Y₃PtAl₃Si₂ (space group P-62m) | r2SCAN | volume: 19.3 Å³ per atom
ordered SnCd₀.₇₅Hg₀.₂₅Se₂ (space group R3m) | HSE06+D3 | volume: 30.8 Å³ per atom